Calculated properties

| Formula | Symmetry | Case | Theory | Remark | Enthalpy of formation [eV atom⁻¹] |
|---|---|---|---|---|---|
| ordered NiGa0.8Al0.2 | P4/mmm | - | GGA-PBEsol | - | -0.5 |
| CaAu3Sn3 | P21/m | - | GGA-PBEsol | - | -0.4 |
| Ni2Cu7 | P-62m | - | HSE | - | 0.1 |
| La2FeCoCGe2 | Cm | - | GGA-PBEsol | - | -0.6 |
| ScTiIr | Pnma | - | HSE | doubtful: it includes the strain energy of another functional's geometry | -0.9 |
| CdZn5O6 | Cm | - | GGA-PBEsol | - | -1.4 |
| W4RuIr3 | Fmm2 | - | PET-OMAD-S (machine-learned potential) | - | -0.2 |
| Pd2P | Fm-3m | - | r²SCAN | - | -0.4 |
| famatinite-type In0.25Ga0.75N | - | - | GGA-PBEsol | - | -0.4 |
| CsZnInP2 | C2/m | - | MS-PBEl | doubtful: it includes the strain energy of another functional's geometry | -0.3 |
| Ge3As2P | C2/m | freestanding sheet, 1L | r²SCAN+D3(BJ) | - | 0.0 |
| InGa2BNP3 | P1 | - | r²SCAN | - | -0.3 |
| In4Sn4BiSb3 | P3m1 | - | r²SCAN | - | 0.0 |
| ordered Mg0.25Cd0.75Se0.25S0.25Te0.5 | Cm | - | TM | - | -0.6 |
| TiWCoPtSi4 | Cm | - | r²SCAN | - | -0.3 |
| ScTeSe | Cmcm | - | r²SCAN | - | -1.4 |